DFT results

At the a mean-field microkinetic model on rev-vdW-DF2 (worse than guessing on published processes) level, thermal ALD of Rh on Rh(211) from Rh(CH2CHCHCH2)Cp, then CH3OH (doses: 10 Pa for 2 s then 100 Pa for 10 s, with 5 s purges) (remark: this model missed its lab check; every site acts as a step edge in the model; the precursor already loosens a ligand as it lands; the model has no sink for the precursor's carbon, so any that stays limits growth; no growth of Rh, with solid C favoured; that may be false, as this functional puts deposition too far uphill) shows a net Rh growth per cycle at 100 °C of 0.00 atoms/nm², a net Rh growth per cycle at 200 °C of 0.00 atoms/nm², a net Rh growth per cycle at 300 °C of 0.00 atoms/nm² and a net Rh growth per cycle at 400 °C of 0.0081 atoms/nm².